formula; system; functional; remark; shortest H-Rh distance from the solute [Å]; shortest H-Ti distance from the solute [Å]; Bader charge of the H solute [e]; Voronoi volume of the H solute [Å³]
H at the Rh/TiN coincidence phase boundary with (111) planes facing each other and Ti-terminated TiN; most stable solute position, Γ = 1/1.00 atoms/nm², 16:13 interface supercell, twisted by 13.9°, TiN lattice strained -0.4% and -0.4%; r²SCAN; an idealized interface, with no sites tried inside the TiN; 1.92; 2.12; -0.39; 8.8